We ran r2SCAN+rVV10 on Ag2ZrTe3 [C2/m] and found that its modulus of elasticity in shear is 18 GPa and its Young's modulus (Y) is 47 GPa.
When TaCo2B2 [C2/m] is calculated with r2SCAN meta-GGA, the modulus of elasticity in shear is 158 GPa and the Young's modulus (Y) is 394 GPa.
When Er₂SbI₂ [P3̄m1] is calculated with r2SCAN+D4, the modulus of elasticity in shear is 14 GPa and the Young's modulus (Y) is 35 GPa.
We ran r2SCAN meta-GGA on Nd₃Cu₂Ga₃ [Cmcm] and found that its modulus of elasticity in shear is 33 GPa and its Young's modulus (Y) is 85 GPa.
When octasulfur monoxide [Pca2₁] is calculated with r2SCAN+rVV10, the modulus of elasticity in shear is 8 GPa and the Young's modulus (Y) is 19 GPa.
When Sc₃RuSi₃ [Pnma] is calculated with r2SCAN meta-GGA, the modulus of elasticity in shear is 77 GPa and the Young's modulus (Y) is 193 GPa.
We ran r2SCAN meta-GGA on ZrFe₆Ge₄ [R3̄m] and found that its modulus of elasticity in shear is 62 GPa and its Young's modulus (Y) is 164 GPa.
We ran r2SCAN meta-GGA on Ca2SiN2 [P42/mbc] and found that its modulus of elasticity in shear is 56 GPa and its Young's modulus (Y) is 139 GPa.
We ran r2SCAN meta-GGA on Th2Ir5B4 [Fmmm] and found that its modulus of elasticity in shear is 125 GPa and its Young's modulus (Y) is 321 GPa.
We ran r2SCAN meta-GGA on wurtzite ZnO [P63mc] and found that its modulus of elasticity in shear is 42 GPa and its Young's modulus (Y) is 115 GPa. In the lab, it shows a shear modulus of 45 GPa (hexagonal, 293 K, polycrystal average from single-crystal data) and a Young's modulus of 122 GPa (hexagonal, polycrystal, 293 K).
We ran r2SCAN meta-GGA on BaCdBi₂ [I4/mmm] and found that its modulus of elasticity in shear is 21 GPa and its Young's modulus (Y) is 52 GPa.
When Ho3GaS6 [Cmc21] is calculated with r2SCAN+rVV10, the modulus of elasticity in shear is 36 GPa and the Young's modulus (Y) is 92 GPa.
When Ta₂NiGe [P2₁/m] is calculated with r2SCAN meta-GGA, the modulus of elasticity in shear is 95 GPa and the Young's modulus (Y) is 249 GPa.
When Y4PtS2 [R-3m] is calculated with r2SCAN+rVV10, the modulus of elasticity in shear is 34 GPa and the Young's modulus (Y) is 89 GPa.
We ran r2SCAN meta-GGA on Zr₂FeGa₈ [P4/mmm] and found that its modulus of elasticity in shear is 50 GPa and its Young's modulus (Y) is 129 GPa.
We ran r2SCAN meta-GGA on AgCdInS3 [Cm] and found that its modulus of elasticity in shear is 15 GPa and its Young's modulus (Y) is 42 GPa.
When GdIn [P4/mmm] is calculated with r2SCAN meta-GGA, the modulus of elasticity in shear is 20 GPa and the Young's modulus (Y) is 54 GPa.
We ran r2SCAN meta-GGA on strontium gadolinium tantalate [P2₁/c] and found that its modulus of elasticity in shear is 75 GPa and its Young's modulus (Y) is 192 GPa.
When MgV₃O₉ [C2/c] is calculated with r2SCAN+U, the modulus of elasticity in shear is 18 GPa and the Young's modulus (Y) is 44 GPa.
We ran r2SCAN meta-GGA on Sc₂Ni₂In [P4/mbm] and found that its modulus of elasticity in shear is 46 GPa and its Young's modulus (Y) is 121 GPa.
We ran r2SCAN+rVV10 on Cu₄Zn₃Ga₂ [P4/mmm] and found that its modulus of elasticity in shear is 44 GPa and its Young's modulus (Y) is 118 GPa.
When LiCuGa₂Te₄ [I4̄] is calculated with r2SCAN+rVV10, the modulus of elasticity in shear is 20 GPa and the Young's modulus (Y) is 53 GPa.
When MgFeV(P₂O₇)₂ [P1] is calculated with r2SCAN+U, the modulus of elasticity in shear is 44 GPa and the Young's modulus (Y) is 108 GPa.
We ran r2SCAN meta-GGA on Zr₂Ni₃Al₅ [R3m] and found that its modulus of elasticity in shear is 92 GPa and its Young's modulus (Y) is 228 GPa.